Computed values

1. Al₅P₂As₂Bi (space group R3m), -1.5% biaxial strain in the (0001) plane, other dimensions held: MS0 density of states within about 0.2 eV of the Fermi level 0.060 states/eV per atom
2. GaAl₃N₃As (space group P3m1), -0.8% biaxial strain in the (0001) plane: LAK density of states within about 0.2 eV of the Fermi level 0.074 states/eV per atom
3. W2GaC (space group P63/mmc), at 1.5 GPa: HSE12 density of states within about 0.2 eV of the Fermi level 0.384 states/eV per atom
4. Ba₂Ni₃Ga (space group Pmm2): GGA-PBEsol density of states within about 0.2 eV of the Fermi level 0.860 states/eV per atom, shear modulus (Hill average) 20.72 GPa, Young's modulus (Hill average) 55.48 GPa, Poisson's ratio (Hill average) 0.339, longitudinal speed of sound in a polycrystal 3.637 km/s, transverse speed of sound in a polycrystal 1.796 km/s